| crystal | symmetry | case | functional | remark | result |
|---|---|---|---|---|---|
| Sr2Al2Si2PN5 | P1 | - | r²SCAN | - | calculated band gap Eg 3.2 eV |
| Ba-Sr-In-Al compound BaSrIn2Al2 | P4mm | - | HSE12 | - | calculated band gap Eg 0.0 eV |
| hafnium cobalt copper germanide Hf2CoCuGe2 | P3m1 | - | r²SCAN-L | - | enthalpy of formation -0.5 eV per atom |
| InAl4P3As2 | R3m | pressurized to 1.5 GPa | r²SCAN | without LO-TO splitting | maximum zone-center phonon frequency (no LO-TO splitting) 473 cm^-1 |
| Mo-Co-Au compound MoCo2Au2 | P-3m1 | - | SevenNet-l3i5 (machine-learned potential) | - | elastic stiffness c44 36.50 GPa; Hill-averaged Poisson ratio 0.396; polycrystalline longitudinal sound velocity 4.301 km s⁻¹; shear sound speed (polycrystalline) 1.786 km s⁻¹; Debye characteristic temperature from elastic data 244.3 K |
| lithium sodium zinc fluoride Li2NaZnF6 | Fm-3m | - | WC | doubtful: the average over energy may be far from the value at the Fermi level itself, and can even change the other way | mean density of states in a window of roughly ±0.2 eV centred on EF 0.826 states/eV per atom |
| platinum lead bismuth oxide PtPbBiO6 | P312 | - | MACE-MPA-0 (machine-learned potential) | - | min. optical phonon freq. at Γ (imag. as negative) 67.93 cm^-1 |
| hafnium niobium zinc carbide HfNbZnC | P-3m1 | - | PBEsol | - | intrinsic resistivity at 300 K 76 micro-ohm cm |
| niobium arsenide NbAs2 | C2/m | - | PET-OMat-S (machine-learned potential) | - | min. optical phonon freq. at Γ (imag. as negative) 122.2 cm^-1 |
| IBr3 | P-1 | at 2 GPa | SCAN+rVV10 | - | volume per atom 31 Å3/atom |
| MoZr2C3 | P3m1 | - | PBEsol | - | enthalpy of formation 0.0 eV per atom |
| Ta-Ni compound Ta5Ni | C2/m | - | PBEsol | - | calculated band gap Eg 0.0 eV |
| MoV2TaC4 | R3m | - | HISS | - | volume per atom 10 Å3/atom |
| lanthanum indium fluoride LaInF6 | Fm-3m | under biaxial strain of +2% in the (001) plane | r²SCAN | - | volume per atom 22 Å3/atom |
| K2CdBr2Cl2 | C2/m | -0.75% biaxial strain in the (001) plane | HSE06 | - | calculated band gap Eg 4.5 eV |
| scandium chromium gold carbide Sc2CrAuC | P4/mmm | pressurized to 4 GPa | HSE06 | - | magnetic moment per atom 0.5 μB/atom |
| copper zinc arsenide CuZnAs | P63mc | - | r²SCAN+D4 | - | mean density of states in a window of roughly ±0.2 eV centred on EF 0.053 states/eV per atom |
| gallium aluminum arsenide GaAl2As3 | C222 | - | LDA | doubtful | conduction-band effective mass 0.11 m_0 |
| Br3F | Cmc21 | pressurized to 6 GPa | r²SCAN+D3(BJ) | - | volume per atom 22 Å3/atom |
| H2SeCl | P1 | at 2 GPa | r²SCAN0 | - | calculated lowest direct bandgap 4.503 eV |
| KGaSi | P-6m2 | - | PET-MAD-S 1.6 (machine-learned potential) | - | G_Hill 28.40 GPa; Young's modulus (Voigt–Reuss–Hill average) 67.54 GPa; elastic stiffness c11 115.6 GPa; elastic stiffness c12 28.33 GPa; elastic stiffness c13 7.06 GPa; elastic stiffness c33 47.53 GPa |
| NaLiAg2HfS4 | P-42m | under biaxial strain of -1% in the (001) plane | evGW0@r²SCAN | - | calculated band gap Eg 3.1 eV |
| D019 Fe3Ga | - | under biaxial strain of +1.6% in the (10-10) plane | MS-B86bl | - | magnetic moment per atom 1.8 μB/atom |
| Co-Pt compound CoPt4 | I4/m | - | rVV10 | - | mean density of states in a window of roughly ±0.4 eV centred on EF 1.399 states/eV per atom; degree of spin polarisation around EF -29.51 %; maximum local spin moment 2.004 μ_B |